Simulation summary

r2SCAN meta-GGA predicts that Ti2CSn MAX phase has a DOS within ~0.2 eV of E_F of 0.442 states/eV per atom.

r2SCAN+SOC predicts that LaPtPb2Si (I4mm) has a DOS within ~0.2 eV of E_F of 0.303 states/eV per atom.

HSE06 hybrid DFT predicts that WMoAuAl5 (Pmm2) has a DOS within ~0.2 eV of E_F of 0.106 states/eV per atom, an isotropic shear modulus μ (Hill approximation) of 101.3 GPa, a VRH-averaged elastic modulus E of 252.3 GPa, a ν_H of 0.245, a v_L (polycrystal) of 5.966 km/s and a transverse sound velocity v_t of the polycrystalline aggregate of 3.465 km/s.

GGA-PBEsol predicts that FeNi3Pt4 (I4/mmm) has a DOS within ~0.2 eV of E_F of 1.129 states/eV per atom, a spin polarization near the Fermi level of -49.52 % and a largest atomic spin magnetic moment of 3.058 Bohr magnetons.

DFT-LDA gives Sc3As2Te (P-3m1) a DOS within ~0.2 eV of E_F of 0.295 states/eV per atom.

r2SCAN meta-GGA gives Nb5MoCo4 (P4/mmm) ((001) plane strained biaxially by -1.5%) a DOS within ~0.2 eV of E_F of 1.139 states/eV per atom, a total energy per atom referenced to zero strain of 8.739 meV per atom and a mean in-plane stress (negative in compression) of -5.771 GPa.

HSE06 hybrid DFT gives ZrCo5 (F-43m) (uniaxial strain ∥ [111]: -1.2%) a DOS within ~0.2 eV of E_F of 0.467 states/eV per atom, a spin polarization near the Fermi level of -17.59 % and a largest atomic spin magnetic moment of 1.890 Bohr magnetons.

DFT-LDA gives Ta2CuCS2 (P3m1) a DOS within ~0.2 eV of E_F of 0.245 states/eV per atom.

rev-vdW-DF2 gives SnTiSSe3 (Pm) a DOS within ~0.2 eV of E_F of 0.263 states/eV per atom.

HSE06 hybrid DFT gives NiAgCu5 (R3m) (+2% biaxial strain in the (0001) plane) a DOS within ~0.2 eV of E_F of 0.322 states/eV per atom, a total energy per atom referenced to zero strain of 7.202 meV per atom and a mean in-plane stress (negative in compression) of 3.936 GPa.

MS2 gives ordered In0.75Al0.25Sb (P4/mmm) (remark: doubtful) a DOS within ~0.2 eV of E_F of 0.530 states/eV per atom.

r2SCAN meta-GGA predicts that Sr2Os4GeP3 (Amm2) (at a pressure of 12 GPa) has a DOS within ~0.2 eV of E_F of 0.339 states/eV per atom.

SG4 gives Cu6Ge (R-3m) a DOS within ~0.2 eV of E_F of 0.287 states/eV per atom.

GGA-PBEsol predicts that Sc5Pt4Li (P4/mmm) ((001) plane strained biaxially by -1.6%) has a DOS within ~0.2 eV of E_F of 0.800 states/eV per atom and a mean in-plane stress (negative in compression) of -2.862 GPa.

HSE06 hybrid DFT gives Sn2ZnBi2 (I4/mmm) a DOS within ~0.2 eV of E_F of 0.508 states/eV per atom.

MS-PBEl gives ordered Zr0.5Ti0.5Pd (P4/mmm) ((001) plane strained biaxially by -1%) a DOS within ~0.2 eV of E_F of 0.820 states/eV per atom, an avg. Fermi velocity v_F of 4.101 10⁵ m/s, a total energy per atom referenced to zero strain of 2.257 meV per atom and a mean in-plane stress (negative in compression) of -2.138 GPa.